Calculated properties

C4Co4PbSr (I422) by MACE-MPA-0 (machine-learned potential) -> lowest optical phonon at the zone centre (negative if imaginary) -26.88 cm⁻¹
CuNa4P2 (R-3m) by MACE-MPA-0 (machine-learned potential) -> lowest optical phonon at the zone centre (negative if imaginary) 70.10 cm⁻¹
AlCoMoRu (Pmmm) by hybrid DFT (HSE06) -> lowest optical phonon at the zone centre (negative if imaginary) 127.8 cm⁻¹
Ni2TiW5 (P-4m2) by PET-OMat-S (machine-learned potential) -> lowest optical phonon at the zone centre (negative if imaginary) 78.67 cm⁻¹